1. Sb2Se3 (Pnma), -0.5% uniaxial strain along [001]: PBE+D3(BJ) hole effective mass m_h* harmonically averaged over directions 0.400 m_e, strain energy 0.105 meV per atom, uniaxial normal stress (compression negative) -0.238 GPa
2. ordered CuCl₀.₅Br₀.₅ (P3m1): DFT (PBEsol) hole effective mass m_h* harmonically averaged over directions 0.545 m_e, shear modulus (VRH average) 11.28 GPa, Young's modulus E in the Hill approximation 31.75 GPa, elastic constant C11 70.95 GPa, elastic constant C12 49.72 GPa
3. Li₄NH (I4₁/a), -2% equibiaxial strain in (100): revPBE+D3(BJ) hole effective mass m_h* harmonically averaged over directions 2.292 m_e
4. TeSe₂ (P4₃2₁2), +2% equibiaxial strain in (110): AM05 hole effective mass m_h* harmonically averaged over directions 0.499 m_e